Calculated properties

[DFT (PBE)] NiCoSrAs2 [I-4m2], (100) face, 6.0 Å slab: work function Φ = 3.81 eV